Computed values

DFT-LDA predicts that tetragonal Mo₅TaW₄ (space group P4/mmm, tetragonal) (remark: doubtful: it includes the strain energy of another functional's geometry) has a formation energy of -0.05 eV/atom.

GGA-PBEsol predicts that the (1 0 0) monoclinic Mo₆Nb₂W surface (space group C2/m, monoclinic) (6.1-Å-thick slab) has a surface energy of 3.44 J/m2.

r²SCAN gives Mg substituting for V in ZnV2O6 (space group C2) (1 in 8) a net spin moment of the cell of 1.001 μB and a largest spin moment on one atom of 0.698 μB.

PBEsol+DMFT gives trigonal N₄Nb₂TaV (space group P3m1, trigonal) a largest lasting moment of a d shell in the paramagnet of 0.045 μB, a largest instantaneous moment of a d shell of 1.682 μB and a mass enhancement of the quasiparticles of 1.120.

vdW-DF3-opt2 predicts that monoclinic Al₃Au₂Cu₂InTe₈ (space group C2, monoclinic) (remark: doubtful: it includes the strain energy of another functional's geometry) has a formation energy of -0.23 eV/atom.

PET-OMat-S (machine-learned potential) predicts that monoclinic AsIn₄NSb₂ (space group Pm, monoclinic) has a formation energy of 0.04 eV/atom.

rev-vdW-DF2 gives Nb substituting for Zr in Mg2ZrTiN4 (space group P2/m) (1 in 4) a theoretical widest gap near the Fermi level of 0.594 eV and a theoretical gap between filled and empty levels of 0.000 eV.

BEEF-vdW gives La2Pd4Ga3Si (space group C222) a density of states within about 0.4 eV of the Fermi level of 0.610 states/eV per atom.

optPBE-vdW gives the (1 0 0) tetragonal C₂CaCoFe surface (space group I4̄m2, tetragonal) (10.2-Å-thick slab) a density of states within about 0.2 eV of the Fermi level of 0.502 states/eV per atom.

HSE predicts that the (1 0 0) orthorhombic AlV₅ surface (space group Cmmm, orthorhombic) (8.6-Å-thick slab) (remark: doubtful: it includes the strain energy of another functional's geometry) has a surface energy of 2.72 J/m2.

r²SCAN+D3(BJ) predicts that Ca replacing Sc in rhombohedral CuO₂Sc (substituted fraction x = 1/7) has a substitution energy of 2.73 eV.

HSEsol gives a freestanding sheet of trigonal H₂S₂Sr (space group P3̄m1, trigonal) (2L) an ionization energy of 5.94 eV.

r²SCAN predicts that the (0 1 0) orthorhombic AgRh₂Zn₃ surface (space group Cmmm, orthorhombic) (19.0-Å-thick slab) has a density of states within about 0.2 eV of the Fermi level of 0.238 states/eV per atom.

EAM (force field) gives orthorhombic Pd₄Pt₅ (space group Immm, orthorhombic) a lowest optical phonon at the zone centre (negative if imaginary) of 66.33 cm⁻¹.

BLYP gives the (1 0 0) orthorhombic Cd₄HgSSe₄ surface (space group Imm2, orthorhombic) (8.6-Å-thick slab) an electron affinity of 4.11 eV.

r²SCAN gives the (1 0 0) tetragonal FeGeSc surface (space group I4/mmm, tetragonal) (7.8-Å-thick slab) (remark: doubtful) a work function of 3.94 eV.

HSE predicts that a slab cut parallel to the (110) plane of BC₃Sc₃ (about 12 Å thick, orientation given in the ordered crystal's axes, with magnesium in place of the outermost scandium) has a theoretical band gap of 0.00 eV.

GGA-PBEsol gives C substituting for S (4-fold site) in Nb3S4 (space group P63/m) (6.25% C) a density of states within about 0.4 eV of the Fermi level of 0.403 states/eV per atom.

HSE predicts that the (010) surface of Ba2HgO2Br2 (space group C2/m) (8.5 Å film) has a theoretical band gap of 4.44 eV.

GGA-PBEsol gives a neutral H vacancy (12-fold site) in Ca4Mg3H14 (space group P-62m) (63-atom cell) a mean outward shift of the defect site's first shell of neighbours of -0.003 Å and a largest shift of a host atom of 0.129 Å.

AM05 predicts that a slab cut parallel to the (001) plane of Pd₈PtSn₂ (about 12 Å thick, orientation given in the ordered crystal's axes, with nickel in place of the outermost palladium) has a work function of 4.17 eV.

r²SCAN+SOC gives Ir replacing Cu in theta-Al₂Cu (space group I4/mcm, tetragonal) (with 25% iridium) a density of states within about 0.4 eV of the Fermi level of 0.355 states/eV per atom.

GGA-PBEsol gives Pt replacing Zn (site 2 of 2) in monoclinic As₂Zn (space group P2₁/c, monoclinic) (substituted fraction x = 1/8) a substitution energy of 0.57 eV.

r²SCAN+rVV10 gives the (100) surface of CoPt2Ni (space group I4/mmm) (3.8 Å film) a density of states within about 0.2 eV of the Fermi level of 0.954 states/eV per atom, a spin polarisation near the Fermi level of -65.10 % and a largest spin moment on one atom of 2.305 μB.

DFT-LDA gives LaPt2Zn2 (space group I4/mmm) (remark: doubtful: it includes the strain energy of another functional's geometry) a formation energy of -0.75 eV/atom.

r²SCAN+rVV10 gives N replacing O in cubic OSc₃Zn (space group Pm3̄m, cubic) (substituted fraction x = 1/7) a density of states within about 0.4 eV of the Fermi level of 0.419 states/eV per atom.

sX-LDA gives a freestanding sheet of tetragonal BrOYb (space group P4/nmm, tetragonal) (1 layer thick) a cleavage energy of 0.11 J/m2.

r²SCAN+SOC gives Li substituting for Pd (site 1 of 3) in Ca3La3Pd4 (space group C2) (1 in 12) (remark: doubtful: it includes the strain energy of another functional's geometry) a substitution energy of 1.90 eV.

mBEEF predicts that a neutral Mn vacancy (10-fold site) in monoclinic BaMn₂O₁₄Si₄Sr₂ (space group C2, monoclinic) (vs. pure elements, 46 atoms/cell) (remark: doubtful: it includes the strain energy of another functional's geometry) has a formation energy of 6.33 eV.

r²SCAN+rVV10 predicts that CoFe (space group P-3m1) has a density of states within about 0.4 eV of the Fermi level of 0.443 states/eV per atom, a spin polarisation near the Fermi level of -46.47 % and a largest spin moment on one atom of 3.036 μB. Experiment gives CoFe (Pm-3m) an ordered moment of 2.9 μB (for Fe).

DFT-LDA gives the (0 0 1) orthorhombic AsMgPd₂ surface (space group Cmcm, orthorhombic) (14.4-Å-thick slab) (remark: doubtful: it includes the strain energy of another functional's geometry) a surface energy of 1.68 J/m2.

r²SCAN gives orthorhombic Co₃Cu₃Pt₂ (space group C222, orthorhombic) (remark: doubtful: the cell and its end members may not have kept one structure) an energy of mixing from PtCu3 and PtCo3 in the I4/mmm structure of 88.38 meV/atom.